r²SCAN predicts that a complex of oxygen at an interstitial site and zinc at a substitutional site in diamond cubic silicon (charge-state-specific ground-state geometry) (remark: the pair may not be bound) has a relaxation volume in charge state -2 with the Fermi level at the valence band maximum of 11.8 Å³, a defect relaxation volume in charge state -2 at EF = E_CBM of 17.4 Å³, a min. slope of formation energy vs. (001) biaxial tensile strain across orientational variants of the defect, q = -2, EF = VBM of -93 meV/%, a max. slope of formation energy vs. (001) biaxial tensile strain across orientational variants of the defect, q = -2, EF = VBM of -84 meV/%, a strain sensitivity of the defect formation energy under [110] uniaxial tensile stress, signed minimum over orientations (q = -2, Fermi level at VBM) of -93 meV/% and an upper limit over orientations of the formation energy vs. tensile strain slope, uniaxial stress along [110], charge -2, Fermi energy at the valence band edge of 6 meV/%.
GGA-PBEsol predicts that germanium at an interstitial site in 4H-silicon carbide (ground-state configuration along the migration path) (remark: a rival form or path lies close; not checked against measurements) has a relaxation volume in charge state +2 with the Fermi level at the valence band maximum of 14.7 Å³ and a defect relaxation volume in charge state +2 at EF = E_CBM of 15.1 Å³.
r²SCAN predicts that a zinc–oxygen divacancy in IGZO (No. 10) (cation-ordered supercell, global-minimum configuration found per charge state) (remark: not checked against measurements) has a V_rel (q = 0) of -0.3 Å³, a dE_f/dε for biaxial strain in the (001) plane, tension positive, q = 0 of -104 meV/% and a dE_f/dε (uniaxial stress ∥ [100], tensile ε > 0, q = 0) of -69 meV/%.
DD-r2SCAN gives a vacancy of O next to a vacancy of O in monoclinic HfO2 (P21/c) (in its lowest form at each charge) (remark: not checked against measurements) a relaxation volume in charge state -1 with the Fermi level at the valence band maximum of -1.3 Å³ and a defect relaxation volume in charge state -1 at EF = E_CBM of -2.5 Å³.
HSE predicts that titanium at an interstitial site in wurtzite gallium nitride (No. 186) (ground-state configuration along the migration path) (remark: not checked against measurements) has a relaxation volume in charge state +2 with the Fermi level at the valence band maximum of 14.4 Å³ and a defect relaxation volume in charge state +2 at EF = E_CBM of 26.6 Å³.
r²SCAN gives a boron substitutional on silicon in zirconium disilicide (No. 63) (Si site, Wyckoff 4c, nearest neighbor Si, dNN = 2.39 Å) a defect relaxation volume (216-site supercell) of -8.5 Å³, a minimum interatomic distance between the defect atom and Si of 2.09 Å, a B defect-atom offset from the site center, Δr of 0.27 Å and a Bader charge on the B point-defect atom of -1.60 e.
GGA-PBEsol gives the tungsten–vacancy pair in niobium (No. 229) (ground-state configuration along the migration path) (remark: a rival form or path lies close; this method missed its lab check) a V_rel of -9.8 Å³.
r²SCAN predicts that Ir on Al's site in alpha-Al2O3 (R-3c) (in its lowest form at each charge) (remark: not checked against measurements) has a relaxation volume in charge state +2 with the Fermi level at the valence band maximum of 8.4 Å³ and a defect relaxation volume in charge state +2 at EF = E_CBM of 24.3 Å³.
HSE gives Si on Zn's site next to a vacancy of Zn in wurtzite ZnO (P63mc) (in its lowest form at each charge) (remark: not checked against measurements) a V_rel (q = 0) of -2.3 Å³, a dE_f/dε for biaxial strain in the (001) plane, tension positive, q = 0 of -6 meV/%, a minimum ∂E_form/∂ε over orientations, uniaxial tension along [100] with lateral relaxation, charge state 0 of -20 meV/% and a dE_f/dε for uniaxial stress ∥ [100] (ε > 0 in tension, q = 0, max. over orientations) of 14 meV/%.
DD-r2SCAN predicts that a complex of an oxygen substitutional on nitrogen and a boron substitutional on aluminum in wurtzite aluminum nitride (charge-state-specific ground-state geometry) (remark: not checked against measurements) has a relaxation volume in charge state -1 with the Fermi level at the valence band maximum of -2.9 Å³, a defect relaxation volume in charge state -1 at EF = E_CBM of -10.0 Å³, a strain derivative of the defect formation energy, dE_f/dε, for biaxial tension in the (001) plane, q = -1, EF at the VBM of -32 meV/%, a strain sensitivity of the defect formation energy under [100] uniaxial tensile stress, signed minimum over orientations (q = -1, Fermi level at VBM) of -57 meV/% and an upper limit over orientations of the formation energy vs. tensile strain slope, uniaxial stress along [100], charge -1, Fermi energy at the valence band edge of 80 meV/%.
r²SCAN predicts that a boron substitutional on silicon in β-silicon nitride (charge-state-specific ground-state geometry) (remark: not checked against measurements) has a relaxation volume in charge state -1 with the Fermi level at the valence band maximum of -6.9 Å³, a defect relaxation volume in charge state -1 at EF = E_CBM of -9.2 Å³, a strain derivative of the defect formation energy, dE_f/dε, for biaxial tension in the (001) plane, q = -1, EF at the VBM of 179 meV/%, a strain sensitivity of the defect formation energy under [100] uniaxial tensile stress, signed minimum over orientations (q = -1, Fermi level at VBM) of 49 meV/% and an upper limit over orientations of the formation energy vs. tensile strain slope, uniaxial stress along [100], charge -1, Fermi energy at the valence band edge of 58 meV/%.
GGA-PBEsol predicts that a complex of a boron-site vacancy and a silicon substitutional on boron in zinc-blende boron nitride (ground-state configuration along the migration path) (remark: not checked against measurements) has a relaxation volume in charge state -2 with the Fermi level at the valence band maximum of 8.9 Å³ and a defect relaxation volume in charge state -2 at EF = E_CBM of 8.0 Å³.
r²SCAN predicts that hafnium on the silicon site in hafnium disilicide (No. 63) (Wyckoff site with 4 equivalent positions per conventional cell, point symmetry m2m, lowest such form identified) has a defect relaxation volume (108-site supercell) of 12.5 Å³ and a Bader charge of the Hf antisite atom of 0.89 e.
HSE predicts that zinc at an interstitial site in germanium-I (ground-state configuration along the migration path) (remark: the same calculation in r2SCAN missed its lab check) has a relaxation volume in charge state +2 with the Fermi level at the valence band maximum of 17.0 Å³ and a defect relaxation volume in charge state +2 at EF = E_CBM of 33.2 Å³.
HSE predicts that interstitial As in zinc-blende GaAs (F-43m) (in its lowest form at each charge) has a V_rel (q = 0) of 26.4 Å³, a min. slope of formation energy vs. (001) biaxial tensile strain across orientational variants of the defect, charge 0 of -147 meV/%, a maximum dE_f/dε over defect orientations for biaxial tensile strain in the (001) plane, charge state 0 of -116 meV/%, a minimum ∂E_form/∂ε over orientations, uniaxial tension along [110] with lateral relaxation, charge state 0 of -107 meV/% and a dE_f/dε for uniaxial stress ∥ [110] (ε > 0 in tension, q = 0, max. over orientations) of -6 meV/%.
r2SCAN (VASP) predicts that Ag replacing Al at the coherent twin interface with (111) twin plane in aluminum (No. 225) has a ΔV_rel at a site remote from the fault plane of 1.8 Å³.
r²SCAN predicts that Cd on Al's site in B2 RuAl (Pm-3m) (remark: not checked against measurements) has a V_rel of 6.2 Å³, a strain derivative of the formation energy under tensile biaxial strain in the (001) plane of -93 meV/% and a ∂E_form/∂ε for [100] uniaxial loading with free lateral relaxation, tensile strain positive of -32 meV/%.
r²SCAN gives an indium–arsenic divacancy in CuAu-I ordered In₀.₅Ga₀.₅As (atomically ordered alloy, global-minimum geometry for each charge state q) (remark: not checked against measurements) a relaxation volume in charge state +1 with the Fermi level at the valence band maximum of -5.2 Å³, a defect relaxation volume in charge state +1 at EF = E_CBM of 10.2 Å³, a strain derivative of the defect formation energy, dE_f/dε, for biaxial tension in the (001) plane, q = +1, EF at the VBM of 48 meV/%, a minimum strain derivative of the defect formation energy over orientations, uniaxial tension along [100] of the tetragonal cell, charge state +1, Fermi level at the VBM of 23 meV/% and a strain coefficient of the formation energy (tension positive) for uniaxial loading along [100] of the tetragonal cell with free lateral relaxation, most positive over orientations, charge +1, Fermi level at EV of 24 meV/%.
r²SCAN predicts that interstitial Cu in CuAl2 (I4/mcm) has a defect relaxation volume (192-site supercell) of 17.7 Å³, a minimum interatomic distance between the defect atom and Al of 2.26 Å and a Bader charge on the Cu point-defect atom of -1.98 e.
DD-r2SCAN gives a complex of hydrogen at an interstitial site and a carbon interstitial in cubic diamond (carbon) (charge-state-specific ground-state geometry) a relaxation volume in charge state +1 with the Fermi level at the valence band maximum of 12.5 Å³, a defect relaxation volume in charge state +1 at EF = E_CBM of 13.4 Å³, a min. slope of formation energy vs. (001) biaxial tensile strain across orientational variants of the defect, q = +1, EF = VBM of -807 meV/%, a max. slope of formation energy vs. (001) biaxial tensile strain across orientational variants of the defect, q = +1, EF = VBM of -350 meV/%, a strain sensitivity of the defect formation energy under [110] uniaxial tensile stress, signed minimum over orientations (q = +1, Fermi level at VBM) of -424 meV/% and an upper limit over orientations of the formation energy vs. tensile strain slope, uniaxial stress along [110], charge +1, Fermi energy at the valence band edge of -147 meV/%.
r²SCAN gives lithium at an interstitial site in cubic indium(III) oxide (ground-state configuration along the migration path) (remark: not checked against measurements) a relaxation volume in charge state +1 with the Fermi level at the valence band maximum of 5.9 Å³ and a defect relaxation volume in charge state +1 at EF = E_CBM of 11.3 Å³.
DD-r2SCAN predicts that carbon at an interstitial site in low quartz (silica) (charge-state-specific ground-state geometry) (remark: not checked against measurements) has a V_rel (q = 0) of 19.3 Å³, a dE_f/dε for biaxial strain in the (001) plane, tension positive, q = 0 of -81 meV/%, a minimum ∂E_form/∂ε over orientations, uniaxial tension along [100] with lateral relaxation, charge state 0 of -68 meV/% and a dE_f/dε for uniaxial stress ∥ [100] (ε > 0 in tension, q = 0, max. over orientations) of -13 meV/%.
HSE gives a ruthenium substitutional on zirconium in monoclinic zirconium dioxide (charge-state-specific ground-state geometry) (remark: not checked against measurements) a relaxation volume in charge state -1 with the Fermi level at the valence band maximum of -1.1 Å³ and a defect relaxation volume in charge state -1 at EF = E_CBM of -0.6 Å³.
r²SCAN gives the bound vacancy–fluorine pair in platinum (No. 225) (fluorine with 12 Pt in its first coordination shell) (remark: run without spin, though r2SCAN would give the crystal moments; rough, from a coarse k-mesh) a V_rel of -4.0 Å³.
DD-r2SCAN predicts that a vanadium substitutional on lanthanum in A-type lanthana (charge-state-specific ground-state geometry) (remark: not checked against measurements) has a relaxation volume in charge state +2 with the Fermi level at the valence band maximum of 4.5 Å³, a defect relaxation volume in charge state +2 at EF = E_CBM of 5.4 Å³, a strain derivative of the defect formation energy, dE_f/dε, for biaxial tension in the (001) plane, q = +2, EF at the VBM of 207 meV/% and a strain coefficient of the formation energy for uniaxial stress along [100], tension positive, charge state q = +2, EF = VBM of 40 meV/%.
GGA-PBEsol gives aluminum at an interstitial site in ordered Hf₀.₅Zr₀.₅O₂ (No. 7) (ordered alloy, at the energy minimum of the migration path) (remark: a rival form or path lies close; not checked against measurements) a relaxation volume in charge state +3 with the Fermi level at the valence band maximum of 15.3 Å³ and a defect relaxation volume in charge state +3 at EF = E_CBM of 22.0 Å³.
r²SCAN predicts that one F atom captured by the Ta monovacancy in tantalum nitride (No. 187) (F coordinated by 2 Ta and 4 N) (remark: rough, from a coarse k-mesh) has a V_rel of 1.0 Å³.